Computed values

RPA@r²SCAN predicts that tetragonal Hf-Nb-Sn compound Hf2NbSn (P4/mmm, No. 123) has a formation energy of -0.3 eV/atom.